Simulation summary

| Compound | Space group | Theory | Mean electron effective mass [electron masses] |
|---|---|---|---|
| Rb2Ge3Br8 | C2/m | r²SCAN+rVV10 | 0.61 |
| CrCl3 | C2/m | r²SCAN+U+rVV10 | 4.70 |